r2SCAN+rVV10 predicts that (3-aminopropyl)triethoxysilane adsorbed on methylated amorphous SiO2 (a model of SiOCH), with 2.8 Si-CH3 and 1.4 OH per nm² (1.45 nm² cell) (remark: not checked against measurements; one patch of a glass that a learned potential made; the slab may have a lower form) has an adsorption energy of the intact molecule, negative when bound of -1.44 eV.